First-principles data

Calculations on a-Nb0.62Ti0.2Al0.11Si0.07O2.25 with r2SCAN+rVV10 (remark: a learned potential made the glass) yield a volumetric mass density of 4.12 g/cm3. With r2SCAN+rVV10, we obtain for amorphous silicon aluminum oxynitride (Si0.68Al0.32O0.754N0.724) (remark: a learned potential made the glass) a minimum thermal conductivity κ_min at room temperature from the Cahill model of 1.4 W/m·K, a high-temperature k_min from the Cahill model of 1.9 W/m·K, a longitudinal sound velocity of 8.28 km/s and a transverse sound velocity of 4.74 km/s.